Computed values

When Co on Zr's site in monoclinic ZrO2 (space group P21/c) (charge -2, spin 3/2, about C1 symmetry, nucleus: O with 3 Zr at 2.10 to 2.19 Å and 1 Co at 2.32 Å, 2.32 Å from the atom with the most spin) is calculated with DFT-HSE06, the ¹⁷O A_iso is -8.53 MHz, the ¹⁷O anisotropic hfi parameter (A∥ − a)/2 is -1.75 MHz, the C_Q(¹⁷O) is -0.87 MHz, the η is 0.55, the spin density integrated over the atom's Voronoi cell is 0.021 electrons and the s-orbital spin population in the atom's PAW sphere is 0.003 electrons. We ran PBEsol on HSE06 geometries on W_Hf-Mg_Hf in monoclinic HfO2 (charge +1, spin 1/2, about C1 symmetry, nucleus: O with 3 Hf at 2.04 to 2.18 Å, 2.75 Å from the atom with the most spin) (remark: this charge is never the stable one) and found that its ¹⁷O A_iso is -6.12 MHz, its ¹⁷O anisotropic hfi parameter (A∥ − a)/2 is -11.0 MHz, its C_Q(¹⁷O) is 1.08 MHz and its spin density integrated over the atom's Voronoi cell is 0.070 electrons. We ran r2SCAN on HSE06 geometries on a Sc_Hf center in ordered Hf0.5Zr0.5O2 (space group Pc) (polar orthorhombic phase, Hf and Zr in alternate (001) planes, charge 0, spin 1/2, about C1 symmetry, nucleus: O with 1 Hf at 2.02 Å, 1 Zr at 2.12 Å and 1 Sc at 2.16 Å, 2.69 Å from the atom with the most spin) (remark: a lower, rearranged state exists; in a test radical the isotropic part was over 25% off the all-electron value) and found that its ¹⁷O A_iso is -10.1 MHz and its ¹⁷O anisotropic hfi parameter (A∥ − a)/2 is -11.1 MHz. When a Ru_Al center in sapphire (Al2O3) (charge +2, spin 3/2, about C3 symmetry, nucleus: O with 1 Ru at 1.89 Å and 3 Al at 1.91 to 2.06 Å, 1.89 Å from the atom with the most spin, mean of 3 alike) is calculated with r2SCAN on HSE06 geometries (remark: in a test radical the isotropic part was over 25% off the all-electron value), the ¹⁷O A_iso is -9.12 MHz and the ¹⁷O anisotropic hfi parameter (A∥ − a)/2 is 5.57 MHz.